DFT results

One CO2 molecule in amorphous phase of GeSe2 (at one cell's lowest site, centred 3.47 Å from the nearest atom of the undisturbed glass, closest contact O to Se 3.31 Å) was studied in rev-vdW-DF2 on r²SCAN+rVV10 geometries (remark: not checked against measurements; a learned potential made the glass), where its E_sol (vs. free gas, < 0 if bound) equals -0.44 eV.
Within r2SCAN meta-GGA, V on Ni's site in NiSi [Pnma] (remark: not checked against measurements) is found to have a V impurity formation energy, referenced to bulk V and bulk Ni of 1.19 eV.
Within RPBE on r²SCAN geometries, Ti_Si in RuSi [Pm-3m] (rich limits set by the pure elements or spontaneous vacancies, ignoring other compounds) (remark: not checked against measurements) is found to have a Ti impurity formation energy in the Ru-rich limit, referenced to bulk Ti of -1.22 eV and a Ti impurity formation energy in the Si-rich limit, referenced to bulk Ti of -0.74 eV.
Within optB86b-vdW on r²SCAN geometries, Ag_C in Ta2AlC [P63/mmc] (remark: not checked against measurements) is found to have a defect formation energy of dissolved Ag, carbon chemical potential from diamond, Ag from its bulk of 8.45 eV.
Sc on Ni's site in Ni2Al3 [P-3m1] (rich limits set by the pure elements or spontaneous vacancies, ignoring other compounds) was studied in r2SCAN meta-GGA (remark: not checked against measurements; may not be converged with the cell's size), where its Sc impurity formation energy in the Ni-rich limit, referenced to bulk Sc equals 3.46 eV and its Sc impurity formation energy in the Al-rich limit, referenced to bulk Sc equals 1.86 eV.
Ag on Sc's site in ScAl [Pm-3m] was studied in RPBE on r²SCAN geometries (remark: not checked against measurements), where its Ag impurity formation energy, referenced to bulk Ag and bulk Sc equals 0.80 eV.
Within HSE06 on r²SCAN geometries, Ru interstitial in a-As2Se3 (charge -1, Fermi level at mid-gap, mean over cells' lowest sites) (remark: not checked against measurements; a learned potential made the glass; the guest binds to a flaw of the glass in some cells) is found to have an E_sol (ref. free Ru atom) of -5.75 eV.
W_Al in NbAl3 [I4/mmm] (the lowest of the inequivalent sites, rich limits set by the pure elements or spontaneous vacancies, ignoring other compounds) was studied in RPBE on r²SCAN geometries (remark: not checked against measurements), where its W impurity formation energy in the Nb-rich limit, referenced to bulk W equals 1.65 eV and its W impurity formation energy in the Al-rich limit, referenced to bulk W equals 2.21 eV.
Within PBEsol on r²SCAN geometries, Ta_Nb in NbSi2 [P6222] (remark: not checked against measurements) is found to have a Ta impurity formation energy, referenced to bulk Ta and bulk Nb of 0.22 eV.
Within DD-PBE0 on r²SCAN geometries, W interstitial in a-Ga2O3 (charge +5, Fermi level at mid-gap, mean over cells' lowest sites) (remark: not checked against measurements; a learned potential made the glass; charge or spin leaves the guest in some cells) is found to have an E_sol (ref. free W atom) of -11.47 eV.
Within PBEsol on r²SCAN geometries, Ta_i in TiSi [Pnma] (remark: not checked against measurements; it pushes an atom of Ti off its site) is found to have a heat of solution of Ta from bulk tantalum of 5.40 eV.
Within optB86b-vdW on r²SCAN geometries, Pt_Ta in Ta4N5 [I4/m] (remark: not checked against measurements) is found to have a Pt impurity formation energy, referenced to bulk Pt and bulk Ta of 5.54 eV.
Li on Ni's site in NiSi2 [Fm-3m] (rich limits set by the pure elements or spontaneous vacancies, ignoring other compounds) was studied in RPBE on r²SCAN geometries (remark: not checked against measurements), where its Li impurity formation energy in the Ni-rich limit, referenced to bulk Li equals 2.42 eV and its Li impurity formation energy in the Si-rich limit, referenced to bulk Li equals 1.48 eV.
La_Mo in Mo [Im-3m] was studied in r2SCAN meta-GGA (remark: not checked against measurements), where its heat of solution of La from bulk lanthanum equals 3.17 eV.
Nitrogen trapped by the phosphorus vacancy in MoP [P-6m2] (N next to 6 Mo, including the vacancy's formation, N taken from NH3 with release of H2, removed P referred to the pure element) was studied in r2SCAN meta-GGA (remark: not checked against measurements), where its solution energy without ZPE correction equals 3.15 eV and its heat of solution with zero-point correction equals 2.68 eV.
Ge_i in Mo2C [Pbcn] was studied in PBEsol on r²SCAN geometries (remark: not checked against measurements), where its heat of solution of Ge from bulk germanium equals 4.74 eV.